First-principles data

* BaMg2PtSi [I4mm]: DFT-HSE06 N(E) within ~0.4 eV of E_F 0.321 states/eV per atom
* Co₂RhPd₁₂ [#12]: r2SCAN+rVV10 (remark: doubtful: the cells may be in different spin or electronic states, so their differences needn't come from the stated change) N(E) within ~0.4 eV of E_F 1.126 states/eV per atom
* LaCu₂Ag₂Si₂ [#10]: DFT-PBEsol N(E) within ~0.4 eV of E_F 0.337 states/eV per atom, LaAg₄Si₂–LaCu₄Si₂ mixing energy (Cmmm endmembers as reference) 35.80 meV atom⁻¹
* LiEuPSe4 [Ama2], neutral Li-on-P antisite, 28-atom cell: DFT-HSE06 N(E) within ~0.4 eV of E_F 0.207 states/eV per atom, DOS spin polarization near E_F 82.70 %, total spin magnetic moment of the cell 26 Bohr magnetons, maximum site-projected spin moment 6.736 Bohr magnetons
* Nb₂Sn [#139], v(Sn)⁰, 27-atom simulation cell: OFR2 N(E) within ~0.4 eV of E_F 0.724 states/eV per atom
* NbWS2Se2 [P3m1], neutral W interstitial, 48-atom cell: r2SCAN+rVV10 N(E) within ~0.4 eV of E_F 0.432 states/eV per atom
* TiAu₄ [#12], Ru(Ti), substituted fraction x = 1/6: DFT-r2SCAN (remark: doubtful: two programs disagree under PBEsol) N(E) within ~0.4 eV of E_F 0.528 states/eV per atom, total spin magnetic moment of the cell 4.106 Bohr magnetons, maximum site-projected spin moment 2.205 Bohr magnetons
* Zr₂AuAg [#99], Zr(Ag)⁰, 32-atom simulation cell: r2SCAN+SOC N(E) within ~0.4 eV of E_F 0.638 states/eV per atom
* HfPd3Te7Se [P3m1]: DFT (LDA) N(E) within ~0.4 eV of E_F 0.455 states/eV per atom
* Ca₆YSe₈ [#139]: rev-vdW-DF2 N(E) within ~0.4 eV of E_F 0.399 states/eV per atom
* Ta₂CN [#187]: DFT-HSE06 N(E) within ~0.4 eV of E_F 0.414 states/eV per atom
* PtPd₆Ag [#225]: DFT-r2SCAN N(E) within ~0.4 eV of E_F 1.259 states/eV per atom